{"compound": "Sr2HfTiO6", "space_group": "Amm2", "system": "-3% equibiaxial strain in (001)", "method": "DFT (PBE)", "lattice parameter a [Å]": 7.761, "unit cell dimension b [Å]": 5.592, "c-axis lattice parameter [Å]": 5.958, "ρ [g/cm3]": 6.391, "mean nearest-neighbour distance [Å]": 2.066, "distance from hafnium to the closest atom in its first coordination shell [Å]": 2.012}
{"compound": "In6As3SbP2", "space_group": "P31m", "system": "[0001] axis strained uniaxially by -2%", "method": "DFT (PBEsol)", "lattice parameter a [Å]": 7.471, "c-axis lattice parameter [Å]": 6.913, "ρ [g/cm3]": 5.454, "mean nearest-neighbour distance [Å]": 2.590, "distance from arsenic to the closest atom in its first coordination shell [Å]": 2.621, "longest As bond length in the first coordination shell [Å]": 2.631}
{"compound": "MgAg2SiS4", "space_group": "I-4", "system": "+1.5% equibiaxial strain in (001)", "method": "DFT (PBEsol)", "lattice parameter a [Å]": 5.690, "c-axis lattice parameter [Å]": 10.48, "ρ [g/cm3]": 3.877, "mean nearest-neighbour distance [Å]": 2.277, "distance from magnesium to the closest atom in its first coordination shell [Å]": 2.442, "longest Mg bond length in the first coordination shell [Å]": 2.442}
{"compound": "Ge4S2SeTe", "space_group": "Pm", "system": "-1% biaxial strain in the (001) plane", "method": "rev-vdW-DF2", "remark": "doubtful", "lattice parameter a [Å]": 4.434, "longest Te bond length in the first coordination shell [Å]": 3.388}
{"compound": "Cu3S2Se", "space_group": "P-6m2", "system": "-1.2% uniaxial strain along [0001]", "method": "DFT (PBEsol)", "lattice parameter a [Å]": 3.801, "c-axis lattice parameter [Å]": 16.36, "ρ [g/cm3]": 5.415, "mean nearest-neighbour distance [Å]": 2.234, "distance from sulfur to the closest atom in its first coordination shell [Å]": 2.195, "longest S bond length in the first coordination shell [Å]": 2.294}
{"compound": "Sr2ZrNbO6", "space_group": "P4/mmm", "system": "started as P4/mmm", "method": "r2SCAN meta-GGA", "lattice parameter a [Å]": 4.093, "c-axis lattice parameter [Å]": 8.200, "ρ [g/cm3]": 5.503, "mean nearest-neighbour distance [Å]": 2.202, "closest interatomic contact involving niobium [Å]": 2.007}
{"compound": "BaBVO5", "space_group": "P3_221", "method": "PBE+U", "lattice parameter a [Å]": 7.502, "c-axis lattice parameter [Å]": 7.159}
{"compound": "LiCrMo2O8", "space_group": "P-1", "method": "PBE+U", "lattice parameter a [Å]": 6.802, "unit cell dimension b [Å]": 7.161, "c-axis lattice parameter [Å]": 7.577}